Computed values

[r2SCAN] Sc₅TaC₄ (No. 12), (001) surface plane, outermost layer Sc, subsurface Sc and C and, on the other side, outermost layer Sc, subsurface C: average surface formation energy = 1.69 J m-2, mean tensile surface stress τ (in-plane average) = -0.2 N/m
[r2SCAN] V₃Cr₃Ga₂ (No. 155), (011̄2) surface plane, outermost layer VCr, subsurface 2 Ga and, on the other side, outermost layer VCr, subsurface VCr and 2 Ga: average surface formation energy = 2.23 J m-2, mean tensile surface stress τ (in-plane average) = 0.4 N/m
[r2SCAN] NaVS2 (R3m), (0001) surface, ending in half a plane of Na over S: average surface formation energy = 0.74 J m-2, mean tensile surface stress τ (in-plane average) = -0.3 N/m
[r2SCAN] KSb₄F₁₃ (No. 82), (110) surface plane, outermost layer half a layer of K, subsurface F: average surface formation energy = 0.22 J m-2, mean tensile surface stress τ (in-plane average) = -0.2 N/m
[r2SCAN] Sc₆CN₂ (No. 12), (001) surface plane, outermost layer N, subsurface Sc, Sc and N and, on the other side, outermost layer Sc, subsurface Sc and C: average surface formation energy = 1.93 J m-2, mean tensile surface stress τ (in-plane average) = 0.5 N/m
[r2SCAN] BaAl₄O₇ (No. 62), (010) surface plane, outermost layer BaO, subsurface Al and, on the other side, outermost layer Al, subsurface 2 O: average surface formation energy = 1.36 J m-2, occupied surface-state energy relative to the VBM = 1.16 eV, lowest empty surface level below the bottom of the conduction band = 0.15 eV, mean tensile surface stress τ (in-plane average) = -0.6 N/m
[r2SCAN] ZnBeGe2N4 (I-4), (110) surface, ending in N over BeGe and, on the other side, ending in ZnGeN2 over N: average surface formation energy = 2.06 J m-2, occupied surface-state energy relative to the VBM = 0.28 eV, lowest empty surface level below the bottom of the conduction band = 0.42 eV, mean tensile surface stress τ (in-plane average) = -0.2 N/m
[r2SCAN] Ti₂V₂Ru (No. 139), (001) surface plane, outermost layer Ti, subsurface Ru and, on the other side, outermost layer V, subsurface V: average surface formation energy = 2.36 J m-2, mean tensile surface stress τ (in-plane average) = 2.5 N/m